First-principles data

transition-state theory on HSE06-D3(BJ)//r²SCAN+rVV10 predicts that the reaction [C2H3O2]* + Mo(cht)(CO)3 → [C2H3O2]Mo(cht)(CO)2* + CO (Mo(cht)(CO)3 = tricarbonyl(cycloheptatriene)molybdenum) at a full inhibitor layer of acetic acid (bound by AcOH + OH* → C2H3O2* + H2O; 3.4 per nm²), less one molecule per cell, on a-SiO2 with a surface OH coverage of 4.1 per nm² (surface cell area 1.45 nm², p = 10 Pa) (remark: not checked against measurements; an unconfirmed saddle; one patch of a glass that a learned potential made; the slab has a lower form; with estimated vibrations) has an Arrhenius Ea of the reaction from the adsorbed state at 250 °C of 1.76 eV, a decadic logarithm of the rate coefficient in s⁻¹ for reaction out of the adsorbed state at 250 °C of -3.8, a log10 of the reverse rate constant in s⁻¹ at 250 °C of 8.7 and a log10 of the reactive sticking probability at 250 °C of -14.6.